Computed values

MgCu2Al (space group P63/mmc) / r2SCAN / reflectance (450 nm): 60 % / reflectance (550 nm): 71 % / reflectance (633 nm): 63 % / reflectance (650 nm): 61 %
TiRh₂Au (space group No. 123) / r2SCAN / reflectance (450 nm): 68 % / reflectance (550 nm): 66 % / reflectance (633 nm): 65 % / reflectance (650 nm): 65 %
YMg₂Pt₃ (space group No. 123) / r2SCAN / reflectance (450 nm): 57 % / reflectance (550 nm): 63 % / reflectance (633 nm): 67 % / reflectance (650 nm): 68 %
MgIr₂Ge (space group No. 123) / r2SCAN / reflectance (450 nm): 49 % / reflectance (550 nm): 47 % / reflectance (633 nm): 47 % / reflectance (650 nm): 47 %
Sr₂Pt₄AgAs₃ (space group No. 115) / r2SCAN / reflectance (450 nm): 40 % / reflectance (550 nm): 49 % / reflectance (633 nm): 47 % / reflectance (650 nm): 46 %
Ti3Ru (space group Immm) / r2SCAN / reflectance (450 nm): 54 % / reflectance (550 nm): 55 % / reflectance (633 nm): 58 % / reflectance (650 nm): 58 %
La₃Pd₂Pt (space group No. 65) / r2SCAN / reflectance (450 nm): 46 % / reflectance (550 nm): 54 % / reflectance (633 nm): 47 % / reflectance (650 nm): 46 %
UAu₂In (space group No. 225) / r2SCAN / reflectance (450 nm): 45 % / reflectance (550 nm): 59 % / reflectance (633 nm): 68 % / reflectance (650 nm): 69 %
Sc₅ZrGa₆ (space group No. 65) / r2SCAN / reflectance (450 nm): 54 % / reflectance (550 nm): 58 % / reflectance (633 nm): 60 % / reflectance (650 nm): 60 %
Ac₂GeTe (space group No. 166) / r2SCAN+rVV10 / reflectance (450 nm): 33 % / reflectance (550 nm): 27 % / reflectance (633 nm): 31 % / reflectance (650 nm): 32 %
SrIr4SnP2 (space group P4/mmm) / r2SCAN / reflectance (450 nm): 45 % / reflectance (550 nm): 44 % / reflectance (633 nm): 44 % / reflectance (650 nm): 45 %
La₄As₂PTe (space group No. 10) / r2SCAN+rVV10 / reflectance (450 nm): 32 % / reflectance (550 nm): 31 % / reflectance (633 nm): 31 % / reflectance (650 nm): 31 %
Ca₄In₂N (space group No. 141) / r2SCAN / reflectance (450 nm): 44 % / reflectance (550 nm): 45 % / reflectance (633 nm): 51 % / reflectance (650 nm): 50 %
Zr5InBi3 (space group P63/mcm) / r2SCAN / reflectance (450 nm): 47 % / reflectance (550 nm): 49 % / reflectance (633 nm): 56 % / reflectance (650 nm): 57 %
SrRh₂GeP (space group No. 107) / r2SCAN / reflectance (450 nm): 42 % / reflectance (550 nm): 48 % / reflectance (633 nm): 52 % / reflectance (650 nm): 52 %
Ti₆WAl₅ (space group No. 65) / r2SCAN / reflectance (450 nm): 53 % / reflectance (550 nm): 55 % / reflectance (633 nm): 56 % / reflectance (650 nm): 56 %
Mg2RhPd (space group Fm-3m) / r2SCAN / reflectance (450 nm): 52 % / reflectance (550 nm): 58 % / reflectance (633 nm): 62 % / reflectance (650 nm): 62 %
Mg₃NiSi₃ (space group No. 12) / r2SCAN / reflectance (450 nm): 53 % / reflectance (550 nm): 45 % / reflectance (633 nm): 43 % / reflectance (650 nm): 43 %
Ca₂Ni₃Rh (space group No. 166) / r2SCAN / reflectance (450 nm): 51 % / reflectance (550 nm): 56 % / reflectance (633 nm): 61 % / reflectance (650 nm): 62 %
Sc₂Zn₂Ga₃ (space group No. 63) / r2SCAN / reflectance (450 nm): 52 % / reflectance (550 nm): 56 % / reflectance (633 nm): 57 % / reflectance (650 nm): 57 %
La₃Ga₄Ge (space group No. 140) / r2SCAN / reflectance (450 nm): 52 % / reflectance (550 nm): 48 % / reflectance (633 nm): 49 % / reflectance (650 nm): 48 %
Ag₄SnSb (space group No. 99) / r2SCAN / reflectance (450 nm): 66 % / reflectance (550 nm): 62 % / reflectance (633 nm): 57 % / reflectance (650 nm): 60 %
Nb₂PdGa₃ (space group No. 194) / r2SCAN / reflectance (450 nm): 51 % / reflectance (550 nm): 53 % / reflectance (633 nm): 53 % / reflectance (650 nm): 52 %
Sc₃OsC₄ (space group No. 71) / r2SCAN / reflectance (450 nm): 44 % / reflectance (550 nm): 46 % / reflectance (633 nm): 46 % / reflectance (650 nm): 47 %
W2Ru5AlB2 (space group P4/mbm) / r2SCAN / reflectance (450 nm): 52 % / reflectance (550 nm): 55 % / reflectance (633 nm): 57 % / reflectance (650 nm): 57 %
Sc₆NiSb₂ (space group No. 189) / r2SCAN / reflectance (450 nm): 41 % / reflectance (550 nm): 40 % / reflectance (633 nm): 40 % / reflectance (650 nm): 41 %
HfTaFe₂ (space group No. 225) / r2SCAN / reflectance (450 nm): 53 % / reflectance (550 nm): 54 % / reflectance (633 nm): 54 % / reflectance (650 nm): 54 %
Y4InTe3 (space group Cmmm) / r2SCAN+rVV10 / reflectance (450 nm): 30 % / reflectance (550 nm): 35 % / reflectance (633 nm): 37 % / reflectance (650 nm): 37 %
Ni₈Ir (space group No. 139) / r2SCAN / reflectance (450 nm): 69 % / reflectance (550 nm): 67 % / reflectance (633 nm): 70 % / reflectance (650 nm): 70 %
AgZn₆Al₂ (space group No. 12) / r2SCAN / reflectance (450 nm): 70 % / reflectance (550 nm): 70 % / reflectance (633 nm): 69 % / reflectance (650 nm): 68 %
Sc₂TiPd₃ (space group No. 65) / r2SCAN / reflectance (450 nm): 34 % / reflectance (550 nm): 36 % / reflectance (633 nm): 54 % / reflectance (650 nm): 57 %
Nb₂VGa₂ (space group No. 127) / r2SCAN / reflectance (450 nm): 50 % / reflectance (550 nm): 50 % / reflectance (633 nm): 51 % / reflectance (650 nm): 52 %